With r2SCAN with HSE06 band edges, we obtain for an Ag interstitial (Ag_i) in ferroelectric lithium metatantalate (remark: a lower state may be missing; a charge may not be stable; the guest may have taken a host atom's site) a no-phonon line energy for electron trapping by the defect in charge state +2 of 3.62 eV, a reorganisation energy λ for electron capture by a centre of charge +2 of 1.20 eV, an avg. phonon energy (e⁻ capture at q = +2) of 54 meV, a lower-bound Huang-Rhys factor for capture of an electron by the defect with charge +2 of 22.1, a classical energy barrier to non-radiative electron capture by the defect in charge state +2 of 1.22 eV and a photoluminescence linewidth at room temperature for recombination of a conduction-band electron with the defect in charge state +2 of 0.68 eV.
Calculations on an ordered monolayer of the carboxylic acid C5H10O2 (R-COOH → RCOO* + ½ H2, R = butyl) on (111) face of bare rhodium (2-molecule cell, 4.6 molecules/nm²) with rev-vdW-DF2 (remark: this kind of calculation missed its lab check; such tilts were far too large) yield an average inclination of the tails to the substrate normal of 48.5 °.
Calculations on Ge on the Sb site (Ge_Sb) in monoclinic BiSbTe3 (P2/m, no. 10) (chemically ordered alloy) with HSE06 + a hydrogenic model with r2SCAN's band mass (remark: an unsure finite-size correction; spin-orbit coupling matters here, and is left out; this method missed its lab check) yield a (0/-) defect level above the top of the valence band of 0.00 eV and a (0/-) defect level below the bottom of the conduction band of 0.63 eV.
Calculations on the band of the free N-H stretch of hydrogen-bonded NH2 bonded to Hf and Si (one mode per cell) at the reacting site after the step N-HfCl2(NH2)* + NH3 → N-HfCl(NH2)2* + HCl (earlier: HfCl4 binds at N-H and loses Cl as HCl, then NH3 replaces the grafted group's Cl with NH2, releasing HCl) on β-Si3N4(0001) with 6.0 NH2/nm² and 6.0 NH/nm² (1.5 nm² surface cell) with r2SCAN+rVV10 (remark: not checked against measurements; the product may have lower forms) yield an integrated IR absorption intensity per cell, polarised along the surface normal of 6.8 km/mol.